Rh(CH2CHCH2)(CO)2 adsorbed on Si-terminated MnP-type RhSi(011) (axes b < a < c) precovered with 3.8 N(CH3)2 per nm², 1.58 nm² cell / rev-vdW-DF2 / shortest bond from adsorbate Rh to surface Si 2.42 Å / shortest bond from adsorbate Rh to surface Rh 2.73 Å / shortest bond from adsorbate C to surface Si 1.92 Å / shortest bond from adsorbate C to surface Rh 2.04 Å / longest Rh-C bond length within the adsorbate 2.32 Å / longest C-C bond length within the adsorbate 1.49 Å